Simulation summary

[rev-vdW-DF2] GaN [P-6m2]: elastic stiffness c33 = 30.03 GPa, elastic stiffness c44 = 15.65 GPa
[r²SCAN] ordered CdS0.6Se0.4 [I-4m2]: elastic stiffness c33 = 67.76 GPa, elastic stiffness c44 = 24.05 GPa, VRH Poisson's ratio = 0.369, vL (polycrystal) = 3.933 km s⁻¹, S-wave velocity of the polycrystalline material = 1.790 km s⁻¹, θD^el = 200.9 K